Calculated properties

1. La8PtP3Te4 (space group R-3m): r2SCAN+rVV10 average QTAIM atomic volume of La 23.4 Å^3, average QTAIM atomic volume of Pt 36.2 Å^3, average QTAIM atomic volume of P 33.3 Å^3, average QTAIM atomic volume of Te 42.0 Å^3
2. Hf7Co3 (space group P63mc): DFT-r2SCAN average QTAIM atomic volume of Hf 17.5 Å^3, average QTAIM atomic volume of Co 20.9 Å^3
3. monoclinic Na3Ce2ZrSe6 (space group C2/m): r2SCAN+rVV10 average QTAIM atomic volume of Na 9.6 Å^3, average QTAIM atomic volume of Ce 21.1 Å^3, average QTAIM atomic volume of Zr 15.4 Å^3, average QTAIM atomic volume of Se 37.3 Å^3
4. HgCdZnF6 (space group P-31c): DFT-r2SCAN average QTAIM atomic volume of Hg 18.5 Å^3, average QTAIM atomic volume of Cd 14.7 Å^3, average QTAIM atomic volume of Zn 8.5 Å^3, average QTAIM atomic volume of F 14.0 Å^3
5. orthorhombic V6GaSi (space group Amm2): DFT-r2SCAN average QTAIM atomic volume of V 11.8 Å^3, average QTAIM atomic volume of Ga 16.7 Å^3, average QTAIM atomic volume of Si 18.1 Å^3
6. orthorhombic La2Cu3Ga5 (space group Ibam): DFT-r2SCAN average QTAIM atomic volume of La 22.1 Å^3, average QTAIM atomic volume of Cu 16.7 Å^3, average QTAIM atomic volume of Ga 18.5 Å^3
7. orthorhombic Ba4B11O20F (space group Cmc2_1): DFT-r2SCAN average QTAIM atomic volume of Ba 25.9 Å^3, average QTAIM atomic volume of B 1.4 Å^3, average QTAIM atomic volume of O 15.0 Å^3, average QTAIM atomic volume of F 16.8 Å^3
8. orthorhombic TaCuGa (space group Amm2): DFT-r2SCAN average QTAIM atomic volume of Ta 16.2 Å^3, average QTAIM atomic volume of Cu 12.5 Å^3, average QTAIM atomic volume of Ga 13.9 Å^3
9. monoclinic Hf3Zr2Ni2 (space group C2/m): DFT-r2SCAN average QTAIM atomic volume of Hf 18.9 Å^3, average QTAIM atomic volume of Zr 18.1 Å^3, average QTAIM atomic volume of Ni 20.6 Å^3
10. trigonal BiPdPtO6 (space group P-31c): DFT-r2SCAN average QTAIM atomic volume of Bi 16.4 Å^3, average QTAIM atomic volume of Pd 10.8 Å^3, average QTAIM atomic volume of Pt 12.1 Å^3, average QTAIM atomic volume of O 12.1 Å^3
11. orthorhombic Ba3Pt4Sb4 (space group Immm): r2SCAN+rVV10 average QTAIM atomic volume of Ba 26.5 Å^3, average QTAIM atomic volume of Pt 27.9 Å^3, average QTAIM atomic volume of Sb 26.4 Å^3
12. BiVSe2 (space group C2): DFT-r2SCAN average QTAIM atomic volume of Bi 33.5 Å^3, average QTAIM atomic volume of V 10.4 Å^3, average QTAIM atomic volume of Se 27.4 Å^3
13. BiInSn2Te4 (space group I-4m2): r2SCAN+rVV10 average QTAIM atomic volume of Bi 28.8 Å^3, average QTAIM atomic volume of In 24.7 Å^3, average QTAIM atomic volume of Sn 26.0 Å^3, average QTAIM atomic volume of Te 37.2 Å^3
14. triclinic C14H22N8O12 (space group P-1): r2SCAN+rVV10 average QTAIM atomic volume of C 9.1 Å^3, average QTAIM atomic volume of H 4.6 Å^3, average QTAIM atomic volume of O 16.4 Å^3, average QTAIM atomic volume of N 8.7 Å^3
15. orthorhombic Rb2TlAgBr4 (space group Cmcm): r2SCAN+rVV10 average QTAIM atomic volume of Rb 28.1 Å^3, average QTAIM atomic volume of Tl 34.9 Å^3, average QTAIM atomic volume of Ag 24.2 Å^3, average QTAIM atomic volume of Br 42.2 Å^3
16. rhombohedral CaLa6OsI12 (space group R-3): r2SCAN+rVV10 average QTAIM atomic volume of Ca 14.5 Å^3, average QTAIM atomic volume of La 24.3 Å^3, average QTAIM atomic volume of Os 38.9 Å^3, average QTAIM atomic volume of I 51.7 Å^3